1. monoclinic Cu$_2$NiSiO$_4$ (P2/m), under uniaxial strain of -0.8% in the [001] direction: PBE0 frequency of the lowest Γ-point optical mode (negative values denote imaginary frequencies) 108.4 cm⁻¹